We ran r²SCAN+rVV10 on F-modified alpha-Al2O3(0001) carrying 15.3 bridging F per nm², after each of 2.9 O per nm² was replaced by 2 F (periodic surface cell, 1.37 nm² in area) (remark: a rebuilt layer, which a real surface needn't reach; from a provisional projection) and found that its ICOHP_avg of unbroken back bonds to F and O (pre-modification, surface Al that bonds to 1 added F) is -4.73 eV and its ICOHP averaged over the intact back bonds from surface Al carrying 1 added F to its F and O neighbors, after modification is -4.90 eV. When a restructured fluorinated (-111)-oriented monoclinic ZrO2 surface with F, after exchanging 1.5 × 10¹⁴ O atoms/cm² for 2 F apiece (periodic surface cell, 1.33 nm² in area) is calculated with r²SCAN+rVV10 (remark: a rebuilt layer, which a real surface needn't reach; from a provisional projection), the ICOHP_avg of unbroken back bonds to F and O (pre-modification, surface Zr that bonds to 1 added F) is -3.78 eV and the ICOHP averaged over the intact back bonds from surface Zr carrying 1 added F to its F and O neighbors, after modification is -3.97 eV. We ran r²SCAN+rVV10 on a reorganized amorphous HfO2 surface with F after removal of 0.8 O/nm² and addition of 2 F in place of each (periodic surface cell, 1.20 nm² in area) (remark: from a provisional projection; one patch of a glass that a learned potential made) and found that its ICOHP_avg of unbroken back bonds to F and O (pre-modification, surface Hf that bonds to 2 added F) is -4.58 eV and its ICOHP averaged over the intact back bonds from surface Hf carrying 2 added F to its F and O neighbors, after modification is -4.56 eV. When rearranged fluorinated wurtzite ZnO(10-10) with surface F, after 4.5 O/nm² are each replaced by 2 F (periodic surface cell, 1.34 nm² in area) is calculated with r²SCAN+rVV10 (remark: a rebuilt layer, which a real surface needn't reach; from a provisional projection), the ICOHP_avg of unbroken back bonds to F and O (pre-modification, surface Zn that bonds to 1 added F) is -1.95 eV and the ICOHP averaged over the intact back bonds from surface Zn carrying 1 added F to its F and O neighbors, after modification is -2.00 eV.